DFT results

Hf3 N4 Ta4 Zr1 [I4mm] by r²SCAN+SOC => formation enthalpy -1.24 eV per atom
Mg2GaSi [Amm2] by SevenNet-l3i5 (machine-learned potential) (remark: without LO-TO splitting) => maximum zone-center phonon frequency (no LO-TO splitting) 288 cm^-1
MnRe3Ga4Si4 [I4mm] by GAM => volume per atom 13.0 Å3/atom
BaCaBiAsO6 [R3] by GGA-PBEsol => static relative permittivity 31.7
Al1 Mo3 Pt1 Ti3 [R3] by GGA-PBEsol => B0 202 GPa
F [C2/m], 4.5 GPa by r²SCAN+rVV10 => calculated band gap 2.63 eV
GeBi4Te7 [P-3m1], -2.4% uniaxial strain along [11-20] by GFN1-xTB (tight binding) => volume per atom 28.7 Å3/atom
Bi2ScInO [P4/mmm] by GGA-PBEsol => density of states within about 0.2 eV of the Fermi energy 0.465 states/eV per atom, elastic constant C11 77.73 GPa, elastic constant C12 45.39 GPa, elastic constant C13 51.55 GPa, elastic constant C33 204.9 GPa, elastic constant C44 2.47 GPa